1. c-elemental silicon, nitrogen–vacancy pair (v_Si–N_Si), ground-state configuration along the migration path: DFT-PBEsol (remark: the same calculation in r2SCAN missed its lab check) lowest principal value of the elastic dipole (positive if it expands the crystal) (charge -1, Fermi level at the valence band top) -28.4 eV, middle principal value of the elastic dipole (positive if it expands the crystal) (charge -1, Fermi level at the valence band top) -28.4 eV, highest principal value of the elastic dipole (positive if it expands the crystal) (charge -1, Fermi level at the valence band top) -7.7 eV
2. 2H-molybdenum(IV) sulfide, iridium substituting for molybdenum (Ir_Mo): r2SCAN+rVV10 Bader charge of the Ir atom (defect charge +1) 0.39 e, Bader charge of the Ir atom (defect charge 0) 0.41 e, Bader charge of the Ir atom (defect charge -1) 0.30 e